{"compound": "Si: silicon with 1 Li and 1 H added, and 1 Si removed, in charge state −2, structure 03c713", "method": "r²SCAN", "energy referenced to the starting point [eV]": -0.77}